First-principles data

Ca3 La5 Sr6 [Pm, no. 6] was studied in MS2 (remark: doubtful: it includes the strain energy of another functional's geometry), where its formation energy referenced to the R3m phases of Sr3Ca4 and Sr3La4 equals 63.68 meV per atom.